According to LDA, WSe2O (P4/mmm) (remark: doubtful: the cell and its end members may not have kept one structure) has a mixing energy relative to WO₃ and WSe₃ in the Pm3̄m structure of -51.26 meV atom⁻¹.